Computed values

Calculations on substitutional Fe on the Ga site complexed with a vacant N site in wurtzite GaN (charge +2, spin 2, about Cs symmetry, nucleus: Ga with 4 N at 1.93 to 1.96 Å, 3.21 Å from the atom with the most spin, mean of 2 alike) with r2SCAN on HSE06 geometries yield an e²qQ/h for ⁶⁹Ga of 6.98 MHz and a net unpaired spin inside the atomic Voronoi polyhedron of 0.013 electrons.